Simulation summary

compound, symmetry, system, method, remark, result
majindeite (Mg₂Mo₃O₈), -, -, WC, doubtful: the cell's symmetry or starting geometry may have kept it from a lower structure, density of states within about 0.4 eV of the Fermi level 0.078 states/eV per atom
Cu2 Ga1 Mg3 Y3, "P6̄2m, #189", "(101̄0) surface, film thickness 19.3 Å", GGA-PBEsol, -, surface energy 1.3 J/m2
zircon-type ScVO4, I41/amd, "Se substituting for V, 1 in 6", WC, doubtful: it includes the strain energy of another functional's geometry, substitution energy 7.6 eV
Nb1 Ni1 Zr7, "Fmm2, #42", -, r2SCAN+rVV10, doubtful: it includes the strain energy of another functional's geometry, energy of mixing from Zr8Ni and Nb8Ni in the I4/mmm structure 47.66 meV/atom
Ge1 Ni3 Si1, "P6̄m2, #187", "(112̄0) surface, film thickness 11.4 Å", DFT-LDA, doubtful: it includes the strain energy of another functional's geometry, surface energy 1.9 J/m2
Fe2Se3, R-3c, -, GGA-PBEsol, -, formation energy -0.3 eV/atom
Mg2YGa4, C2/c, "(001) surface, 11.5 Å film", r²SCAN, -, density of states within about 0.2 eV of the Fermi level 0.441 states/eV per atom
Ag4 Se5 Sn1, "I4/m, #87", -, BEEF-vdW, -, density of states within about 0.2 eV of the Fermi level 0.395 states/eV per atom